Simulation summary

At the PBEsol ΔSCF on HSE06 geometries level, a Si atom (bonded to 3 O at 1.58 to 1.62 Å and 1 Cl at 2.01 Å; bonded to the added Cl; 4.2 Å into the amorphous SiO2 from the interface) at a Si dangling bond (backed by three O) with added Cl (charge 0; 4.6 Å into the amorphous SiO2 from the interface) in a stack of SiO2 on (110) silicon (remark: atoms' shifts narrowly missed their lab check; one small model of the interface; the frozen core made Si's shifts 12% too large in test molecules; includes this model's interface dipole) shows a core-level Si 2p binding-energy shift (relative to the mean line inside the Si without the defect) of 3.39 eV, an initial-state part of the Si 2p shift (relative to the mean line inside the Si without the defect) of 1.28 eV and a final-state (screening) part of the Si 2p shift (relative to the mean line inside the Si without the defect) of 2.11 eV. According to r2SCAN ΔSCF, P on C's site next to Si on C's site in 4H-SiC [P63mc] (4H polytype, charge +1, on the C site with 4 Si at 1.88 to 1.90 Å and the C site with 4 Si at 1.89 Å, atom: Si with 4 Si at 2.14 to 2.15 Å, part of the defect) (remark: such values missed their lab check; the frozen core may make Si's shifts 10 to 20% too large) has a core-level Si 2p binding-energy shift (relative to the mean over Si's sites in the perfect crystal) of -2.65 eV, an initial-state part of the Si 2p shift (relative to the mean over Si's sites in the perfect crystal) of -2.34 eV and a final-state (screening) part of the Si 2p shift (relative to the mean over Si's sites in the perfect crystal) of -0.31 eV.